Simulation summary

formula & symmetry & functional & mean atomic volume [Å³/atom] \\
\hline
ordered Mg0.25Zn0.75O & R3m & SevenNet-0 (machine-learned potential) & 12.4 \\